Calculated properties

Compound	Symmetry	System	Method	Remark	Number density of defects degrading the 300 K lattice thermal conductivity by 10% [cm^-3]	Number density of defects degrading the 300 K lattice thermal conductivity by 50% [cm^-3]
3C-SiC	F-43m	Na interstitial, defects of charge +1, ignoring scattering from mobile carriers	HSE06 (partly with r²SCAN force constants) + T-matrix and Boltzmann transport	the same calculation in r2SCAN missed its lab check on dopants that give free carriers; the defect's scattering is probably a little low; may not be converged in the phonon mesh	6.8e+18	1.2e+20